First-principles data

crystal  symmetry  functional  result
AgMgGaTe3  Cc  the study of doping limits (r²SCAN+rVV10, against HSE06's band edges)  EF − EV at the p-type doping limit 0.23 eV; n-type dopability limit below the conduction-band minimum (CBM) 0.665 eV
C6O3N6  P63/m  the study of doping limits (r²SCAN+rVV10, against HSE06's band edges)  EF − EV at the p-type doping limit 0.99 eV; n-type dopability limit below the conduction-band minimum (CBM) 0.62 eV
ordered Mg0.2Zn0.8Te  I-4  the study of doping limits (r²SCAN+rVV10, against HSE06's band edges)  EF − EV at the p-type doping limit -0.28 eV; n-type dopability limit below the conduction-band minimum (CBM) 0.54 eV; lesser of the p-type doping limit above EV and the n-type doping limit below EC -0.28 eV
Zn2BaAs2  P-3m1  the study of doping limits (r²SCAN, against HSE06's band edges)  EF − EV at the p-type doping limit -0.72 eV; n-type dopability limit below the conduction-band minimum (CBM) -0.18 eV; lesser of the p-type doping limit above EV and the n-type doping limit below EC -0.72 eV
BeSnP2  I-42d  the study of doping limits (r²SCAN, against HSE06's band edges)  EF − EV at the p-type doping limit -0.08 eV; n-type dopability limit below the conduction-band minimum (CBM) -0.02 eV
Ga2Te3  Imm2  the study of doping limits (r²SCAN, against HSE06's band edges)  EF − EV at the p-type doping limit -0.52 eV; n-type dopability limit below the conduction-band minimum (CBM) 0.27 eV; lesser of the p-type doping limit above EV and the n-type doping limit below EC -0.52 eV
MgHg2Cd2Te5  Cm  the study of doping limits (r²SCAN+rVV10, against HSE06's band edges)  EF − EV at the p-type doping limit -0.01 eV; n-type dopability limit below the conduction-band minimum (CBM) -0.09 eV; larger of the doping-limit offsets EC − E_lim(n) and E_lim(p) − EV -0.01 eV
BeHg2Te3  Cc  the study of doping limits (r²SCAN+rVV10, against HSE06's band edges)  EF − EV at the p-type doping limit -0.44 eV; n-type dopability limit below the conduction-band minimum (CBM) 0.32 eV
AlSiCN  Pmn21  the study of doping limits (r²SCAN, against HSE06's band edges)  EF − EV at the p-type doping limit 0.62 eV; n-type dopability limit below the conduction-band minimum (CBM) 0.44 eV
PbZrO4  P21  the study of doping limits (r²SCAN, against HSE06's band edges)  EF − EV at the p-type doping limit 1.07 eV; n-type dopability limit below the conduction-band minimum (CBM) -0.52 eV
ordered Cd0.25Zn0.75S  I-42m  the study of doping limits (r²SCAN, against HSE06's band edges)  EF − EV at the p-type doping limit -0.20 eV; n-type dopability limit below the conduction-band minimum (CBM) -0.087 eV
Zr3SnO8  P1  the study of doping limits (r²SCAN, against HSE06's band edges)  EF − EV at the p-type doping limit 1.25 eV; n-type dopability limit below the conduction-band minimum (CBM) 0.67 eV
In2Se5  C2  the study of doping limits (r²SCAN+rVV10, against HSE06's band edges)  EF − EV at the p-type doping limit 0.02 eV
Al2Sr3N4  Pnna  the study of doping limits (r²SCAN+rVV10, against HSE06's band edges)  EF − EV at the p-type doping limit 0.42 eV; n-type dopability limit below the conduction-band minimum (CBM) -0.08 eV
zinc-blende CdTe  F-43m  the study of doping limits (r²SCAN, against HSE06's band edges)  EF − EV at the p-type doping limit -0.24 eV; n-type dopability limit below the conduction-band minimum (CBM) -0.434 eV
Tl2SiSe3  P-1  the study of doping limits (r²SCAN+rVV10, against HSE06's band edges)  EF − EV at the p-type doping limit -0.26 eV
Al4SiC4  P63cm  the study of doping limits (r²SCAN, against HSE06's band edges)  EF − EV at the p-type doping limit 1.24 eV
InLiO2  R-3m  the study of doping limits (r²SCAN+rVV10, against HSE06's band edges)  EF − EV at the p-type doping limit 1.76 eV
SnGa4Sb2Te  I-4  the study of doping limits (r²SCAN+rVV10, against HSE06's band edges)  EF − EV at the p-type doping limit 0.10 eV; n-type dopability limit below the conduction-band minimum (CBM) 0.487 eV
MgZnSnO4  P4122  the study of doping limits (r²SCAN, against HSE06's band edges)  EF − EV at the p-type doping limit 1.61 eV; n-type dopability limit below the conduction-band minimum (CBM) -0.27 eV; lesser of the p-type doping limit above EV and the n-type doping limit below EC -0.27 eV
GaCsS2-mC16  -  the study of doping limits (r²SCAN+rVV10, against HSE06's band edges)  EF − EV at the p-type doping limit 0.08 eV
TiNbSbO6  P21/c  the study of doping limits (r²SCAN, against HSE06's band edges)  EF − EV at the p-type doping limit 1.80 eV
Ga2GeTe  I-42d  the study of doping limits (r²SCAN+rVV10, against HSE06's band edges)  EF − EV at the p-type doping limit -0.18 eV; n-type dopability limit below the conduction-band minimum (CBM) 0.407 eV
InGeSe3  R-3  the study of doping limits (r²SCAN+rVV10, against HSE06's band edges)  EF − EV at the p-type doping limit 0.10 eV; n-type dopability limit below the conduction-band minimum (CBM) -0.42 eV